Calculated properties

compound & symmetry & case & method & remark & result \\
\hline
tungsten silicide & I4/mmm, tetragonal & C11b, shear along [1$\bar{1}$1] on (110) superimposed on a constant 4 GPa hydrostatic pressure, remaining stresses relaxed, stress and strain zeroed at the hydrostatic state & r2SCAN & - & strain normal to the plane (at 1.4% shear strain) 0.0 %; strain normal to the plane (at 3.5% shear strain) 0.1 %; strain normal to the plane (at 7% shear strain) 0.4 %; strain normal to the plane (at 10.5% shear strain) 0.8 %; strain normal to the plane (at 14% shear strain) 1.4 %; strain normal to the plane (at 17.5% shear strain) 2.2 % \\
zirconium boride & P6/mmm, hexagonal & AlB$_{2}$-type, (10$\bar{1}$1)[$\bar{1}$2$\bar{1}$0] shear, other stress components relaxed & r2SCAN & - & strain normal to the plane (at 21% shear strain) 3.1 %; strain normal to the plane (at 24.5% shear strain) 4.3 %; strain normal to the plane (at 26.9% shear strain) 5.2 %; strain normal to the plane (at 28% shear strain) 5.8 %; strain normal to the plane (at 28.9% shear strain) 6.4 %; strain normal to the plane (at 29.3% shear strain) 6.9 % \\
indium(III) phosphide & F$\bar{4}$3m, cubic & ordered alloy with gallium at a site fraction x = 1/4 on the indium sublattice, P$\bar{4}$3m In$_{3}$GaP$_{4}$ cell, zero net charge, (111)[11$\bar{2}$] shear deformation with all other strains free to relax & r2SCAN & - & strain normal to the plane (at 1.4% shear strain) 0.0 %; strain normal to the plane (at 3.5% shear strain) 0.0 %; strain normal to the plane (at 7% shear strain) 0.0 %; strain normal to the plane (at 10.5% shear strain) 0.0 %; strain normal to the plane (at 14% shear strain) 0.0 %; strain normal to the plane (at 17.5% shear strain) -0.1 % \\
gallium(III) nitride & P6$_{3}$mc, hexagonal & hexagonal wurtzite, shear plane (10$\bar{1}$0), shear direction [0001], cell otherwise free to deform & r2SCAN & - & strain normal to the plane (at 1.4% shear strain) 0.0 %; strain normal to the plane (at 3.5% shear strain) -0.1 %; strain normal to the plane (at 7% shear strain) -0.2 %; strain normal to the plane (at 10.5% shear strain) -0.5 %; strain normal to the plane (at 14% shear strain) -0.8 %; strain normal to the plane (at 17.5% shear strain) -1.3 % \\
GaAs & F-43m & in shear on (001) along [100], other stresses relaxed & r2SCAN & - & strain normal to the plane (at 35% shear strain) 4.3 % \\
tantalum metal & Im$\bar{3}$m, cubic & under equibiaxial tensile strain in the (111) plane, relaxed along the normal & r2SCAN & past the first instability in r2SCAN & strain normal to the plane (at 20% biaxial strain) -11.1 %; strain normal to the plane (at 22% biaxial strain) -11.5 %; strain normal to the plane (at 24% biaxial strain) -11.8 %; strain normal to the plane (at 26% biaxial strain) -12.1 %; strain normal to the plane (at 28% biaxial strain) -12.4 %; strain normal to the plane (at 30% biaxial strain) -12.7 % \\
elemental silicon & Fd$\bar{3}$m, cubic & ordered alloy with arsenic at a site fraction x = 1/32 on the silicon sublattice, I$\bar{4}$3m Si$_{31}$As cell, zero net charge, (111)[11$\bar{2}$] shear deformation with all other strains free to relax & r2SCAN & - & strain normal to the plane (at 1.4% shear strain) 0.0 %; strain normal to the plane (at 3.5% shear strain) 0.0 %; strain normal to the plane (at 7% shear strain) 0.3 %; strain normal to the plane (at 10.5% shear strain) 0.5 %; strain normal to the plane (at 14% shear strain) 0.5 %; strain normal to the plane (at 17.5% shear strain) 0.6 % \\
TaN & P-6m2 & WC-type structure, in shear on (10-11) along [-12-10], other stresses relaxed & r2SCAN & - & strain normal to the plane (at 1.4% shear strain) 0.0 %; strain normal to the plane (at 3.5% shear strain) 0.1 %; strain normal to the plane (at 7% shear strain) 0.4 %; strain normal to the plane (at 10.5% shear strain) 0.9 %; strain normal to the plane (at 14% shear strain) 1.5 %; strain normal to the plane (at 17.5% shear strain) 2.4 % \\
Ge & Fd-3m & in shear on (110) along [001], other stresses relaxed & r2SCAN & - & strain normal to the plane (at 1.4% shear strain) 0.0 %; strain normal to the plane (at 3.5% shear strain) 0.0 %; strain normal to the plane (at 7% shear strain) 0.1 %; strain normal to the plane (at 10.5% shear strain) 0.2 %; strain normal to the plane (at 14% shear strain) 0.3 %; strain normal to the plane (at 17.5% shear strain) 0.6 % \\
aluminium nitride & P6$_{3}$mc, hexagonal & B4 structure, biaxial tension with ε$_{xx}$ = ε$_{yy}$ and σ$_{zz}$ = 0, z ⊥ (0001) & r2SCAN & - & strain normal to the plane (at 0.8% biaxial strain) -0.4 %; strain normal to the plane (at 2% biaxial strain) -1.1 %; strain normal to the plane (at 4% biaxial strain) -2.4 %; strain normal to the plane (at 5% biaxial strain) -3.3 %; strain normal to the plane (at 6% biaxial strain) -4.1 %; strain normal to the plane (at 7% biaxial strain) -5.4 % \\
zirconium mononitride & Fm$\bar{3}$m, cubic & (111)[11$\bar{2}$] shear loading, all other σ$_{ij}$ = 0 & r2SCAN & past the first instability in r2SCAN & strain normal to the plane (at 49% shear strain) 18.1 %; strain normal to the plane (at 52.5% shear strain) 20.6 % \\
Cu & Fm-3m & under a constant hydrostatic pressure of 8 GPa, in shear on (111) along [11-2], other stresses relaxed, stress and strain counted from the hydrostatic state & r2SCAN & - & strain normal to the plane (at 14% shear strain) 0.2 %; strain normal to the plane (at 17.5% shear strain) 0.1 % \\
Si3N4 & P63/m & β-Si3N4-type structure, in biaxial tension in (10-10), equal strains in the plane, free along its normal & r2SCAN & - & strain normal to the plane (at 12% biaxial strain) -8.5 %; strain normal to the plane (at 13% biaxial strain) -9.3 %; strain normal to the plane (at 13.5% biaxial strain) -10.1 % \\
carborundum & P6$_{3}$mc, hexagonal & polytype 4H, balanced biaxial tensile strain parallel to (11$\bar{2}$0), thickness free to relax & r2SCAN & - & strain normal to the plane (at 0.8% biaxial strain) -0.2 %; strain normal to the plane (at 2% biaxial strain) -0.5 %; strain normal to the plane (at 4% biaxial strain) -0.9 %; strain normal to the plane (at 6% biaxial strain) -1.2 %; strain normal to the plane (at 8% biaxial strain) -1.3 %; strain normal to the plane (at 10% biaxial strain) -1.4 % \\
molybdenum & Im$\bar{3}$m, cubic & (001)[100] shear loading, all other σ$_{ij}$ = 0 & r2SCAN & - & strain normal to the plane (at 21% shear strain) 1.3 %; strain normal to the plane (at 24.5% shear strain) 2.4 %; strain normal to the plane (at 26.2% shear strain) 3.6 %; strain normal to the plane (at 28% shear strain) 5.9 % \\